Computed values

rhombohedral Li2Ta2TeO9 (R3c) by hybrid DFT (HSE06) -> total magnetic moment per atom 0.0 μB/atom
Li4Cd2P2Se (P-3m1) by r²SCAN+D4 -> volume per atom 19 A^3/atom